Calculated properties

Si0.5Ge0.5(100), with OH on each dimer's Si and H on its Ge, on alternate sides of the row, etch step (*GeH)(*Si)2Si(OH) + HF(g) → (*GeH)(*Si)2SiF + H2O(g) (HF replacing OH), at the Si that starts bonded to O at 1.66, Si at 2.35, Si at 2.36 and Ge at 2.47 Å, whose 1.66 Å bond breaks, 1.22 nm² cell by r2SCAN+rVV10 (remark: its k-points omit Γ, so the gap may be too wide; one random arrangement of the alloy) -> computed gap of the thin slab with its surface states (before the step) 1.49 eV, computed gap of the thin slab with its surface states (at the transition state) 1.50 eV, computed gap of the thin slab with its surface states (after the step, with any gaseous product gone) 1.48 eV
Ta substituting for Si at the (211) twin boundary in C11b WSi2, one solute atom per 0.85 nm² by RPBE (remark: not checked against measurements) -> Rice-Wang change in the work of separation per solute atom (negative if embrittling) (solute left where the cleavage finds it) 1.19 eV
Si vacancy with added H near the interface of nitrided SiO2 on 4H-SiC(11-20), 2.2 Å into the 4H-SiC from interface 1 by r²SCAN (remark: one site in one model; the defect moves or rebonds away from this site; the passivant doesn't stay bonded at the defect; its rebonding leaves an atom further out short of a bond; its depth differs with its charge; not checked against measurements) -> binding energy (positive if bound) relative to interstitial H 6.8 Å into the 4H-SiC (Fermi level at the VBM of 4H-SiC) 1.49 eV
gaseous InHEt2, name: diethylhydridoindium by G0W0@ωB97X-D3(BJ)//ωB97X-D3(BJ) (remark: not checked against measurements) -> binding energy of occupied level 8 (counted from the highest, with levels of like energy grouped) 15.0 eV, binding energy of occupied level 9 (counted from the highest, with levels of like energy grouped) 19.8 eV, binding energy of occupied level 10 (counted from the highest, with levels of like energy grouped) 23.3 eV, binding energy of occupied level 11 (counted from the highest, with levels of like energy grouped) 23.9 eV, binding energy of occupied level 12 (counted from the highest, with levels of like energy grouped) 24.2 eV